[WC] BaTa4S6 (space group P4/mmm): mean density of states in a window of roughly ±0.4 eV centred on EF = 0.316 states/eV per atom
[r2SCAN meta-GGA] CaYCo2Si (space group Imm2), on the lattice of CaYCo2Ga: Debye temperature from elastic constants = 319.6 K
[MACE-MPA-0 (machine-learned potential)] TaNi7 (space group P-6m2): V/N = 12 A^3/atom
[r2SCAN meta-GGA] RhPtW6 (space group P4/mmm, No. 123), -2% [001] uniaxial strain: lattice constant a = 3.997 Å, c-axis lattice parameter = 7.763 Å, density = 18.75 g/cm³, ⟨dNN⟩ = 2.781 Å, distance from tungsten to the closest atom in its first coordination shell = 2.775 Å, maximum first-shell W–neighbour separation r_max = 2.827 Å
[HSE06 hybrid DFT] LiNCO (space group R-3, No. 148): lattice constant a = 14.49 Å, c-axis lattice parameter = 5.296 Å, density = 1.520 g/cm³, ⟨dNN⟩ = 1.417 Å
[r2SCAN meta-GGA] Sn4Ag3ZnBa2 (space group P-4m2, No. 115), lattice fixed to that of Ba2MgAg3Sn4: mean density of states in a window of roughly ±0.2 eV centred on EF = 0.427 states/eV per atom
[DFT (PBEsol)] Fe7Co2 (space group P-3m1), +1.5% biaxial strain in the (0001) plane: out-of-plane strain normal to (0001) = -0.859 %
[PET-OMAD-S (machine-learned potential)] RhAgCs2Cl6 (space group Fm-3m, No. 225): bulk elastic modulus = 36 GPa
[DFT-LDA] RuCo (space group Pmma): mean density of states in a window of roughly ±0.2 eV centred on EF = 1.407 states/eV per atom, average Fermi velocity = 2.720 10⁵ m/s, spin polarisation near the Fermi level = 10.57 %, maximum local spin moment = 0.511 μB
[PBEsol+DMFT] NiRuGe2Si2 (space group R-3m, No. 166): highest long-lived on-site d-electron moment in the paramagnetic (PM) phase = 0.079 μB, maximum short-time (τ = 0) d-shell moment = 1.393 μB, quasi-particle mass in units of the bare band mass = 1.071
[vdW-DF3-opt1] InRu5Hf4 (space group P4/mmm, No. 123): mean density of states in a window of roughly ±0.2 eV centred on EF = 0.236 states/eV per atom
[DFT (PBEsol)] Bi2Li4Ba (space group R-3m, No. 166): V/N = 26 A^3/atom
[r2SCAN meta-GGA] Al8Cu4Np (space group I4/mmm, No. 139), (001) in-plane biaxial strain of +4.5%, no out-of-plane cell relaxation (remark: doubtful: the result may have an error that comes from the set-up or the analysis): maximum local spin moment = 3.884 μB
[MS-B86bl] TaTiIr10 (space group Pmmm), +1% biaxial strain in the (001) plane: mean density of states in a window of roughly ±0.4 eV centred on EF = 0.759 states/eV per atom
[DFT (PBEsol)] Pb3Sn3S4Se2 (space group P3m1), -2% uniaxial strain along [11-20]: E(ε) − E(0) = 1.928 meV/atom, σ (uniaxial, tension positive) = -1.205 GPa
[GFN1-xTB (tight binding)] Ru7Zr (space group Fm-3m, No. 225): bulk elastic modulus = 164 GPa
[DFT-LDA] SnPbS3 (space group Cmcm, No. 63): V/N = 22 A^3/atom
[DFT-LDA] C18H12N2S2 (space group P-1, No. 2) (remark: doubtful: it includes the strain energy of another functional's geometry): E_form = 0.0 eV/atom
[SevenNet-0 (machine-learned potential)] SrB2PtO6 (space group R-3, No. 148): C44 = 36.81 GPa, VRH Poisson's ratio = 0.326, aggregate compressional wave velocity VP = 5.378 km/s, transverse elastic wave velocity in the polycrystal = 2.735 km/s, Debye temperature from elastic constants = 399.6 K
[MEAM (force field)] Cu3Pt (space group P4/nmm, No. 129), -2.4% isotropic strain within the (001) plane: E(ε) − E(0) = 8.637 meV/atom, mean in-plane stress σ∥ (positive = tensile) = -4.686 GPa
[PET-OMAD-S (machine-learned potential)] Mg2Cd2SSe3 (space group P3m1, No. 156): VRH shear modulus G = 13.61 GPa, Young's modulus E in the Hill approximation = 37.47 GPa, C11 = 70.40 GPa, C12 = 45.14 GPa, C13 = 37.06 GPa, C33 = 76.65 GPa
[DFT-LDA] Co3As (space group Pm-3n, No. 223): net magnetic moment μ = 1.0 μB per atom
[SCAN+rVV10] Ag2CdSnSe4 (space group Ama2): mean density of states in a window of roughly ±0.4 eV centred on EF = 0.321 states/eV per atom
[PET-MAD-S 1.6 (machine-learned potential)] SnAu2Cu2 (space group P3m1, No. 156): minimum optical phonon frequency ω_min at the Γ point (imaginary modes negative) = 52.93 cm-1